slab model of the tetragonal Hf0.5Zr0.5O2 (110) surface (P42/nmc, free-standing, 2 cation layers), Miller indices refer to a 3.6 × 3.6 × 5.2 Å cell, alternating Hf and Zr planes, clean surfaces, symmetry-constrained
functional: r²SCAN+rVV10
remark: not checked against measurements; keeps its phase only while its symmetry is held; the k-mesh can miss a band edge
two-surface average ionization energy (IE): 7.09 eV
electron affinity χ (two-surface average): 5.58 eV
calculated energy band gap (counting any surface states): 1.5 eV